Q: What does BEEF-vdW give for trigonal MgCd2SSe2 (P3m1) (remark: doubtful: the gap is so narrow that the bands may be inverted)?
A: The effective mass of electrons is 0.20 m_e.